| crystal | symmetry | system | theory | result |
|---|---|---|---|---|
| Fe5Co3PtNi | P4mm | -1.5% uniaxial strain along [110], other dimensions held | PBEsol | density of states within about 0.2 eV of the Fermi level 0.871 states/eV per atom; spin polarisation near the Fermi level -59.20 %; largest spin moment on one atom 2.691 μB; energy relative to the unstrained cell 2.648 meV/atom; uniaxial stress, positive in tension -4.844 GPa |
| TiSe3 | Cmcm | at 1 GPa | r²SCAN+D3(BJ) | density of states within about 0.2 eV of the Fermi level 0.090 states/eV per atom |
| Zr2N2Te | P-3m1, No. 164 | uniaxial [11-20] strain of +1.5%, laterally clamped | HSE06 | density of states within about 0.2 eV of the Fermi level 0.070 states/eV per atom |
| Y3ScGeBiSe2 | Pm, No. 6 | lattice fixed to that of Y3ScGeBiTe2 | PBEsol | density of states within about 0.2 eV of the Fermi level 0.317 states/eV per atom |
| Co5NiCu4 | P3m1, No. 156 | - | optB88-vdW | density of states within about 0.2 eV of the Fermi level 0.921 states/eV per atom; spin polarisation near the Fermi level -62.22 %; largest spin moment on one atom 1.571 μB |
| Ca2Ir2Al | Immm | +1.5% uniaxial strain along [001], other dimensions held | r2SCAN | density of states within about 0.2 eV of the Fermi level 0.424 states/eV per atom; energy relative to the unstrained cell 1.714 meV/atom; uniaxial stress, positive in tension 1.853 GPa |
| TaSe2 (tantalum(IV) selenide) | R-3m, No. 166 | uniaxial [1-100] strain of +2.4%, laterally clamped | HSE06+D3(BJ) | density of states within about 0.2 eV of the Fermi level 0.453 states/eV per atom; mean Fermi velocity 6.109 10⁵ m/s |
| FePtNi | Amm2 | - | AM05 | density of states within about 0.2 eV of the Fermi level 0.791 states/eV per atom; spin polarisation near the Fermi level -57.96 %; largest spin moment on one atom 2.894 μB |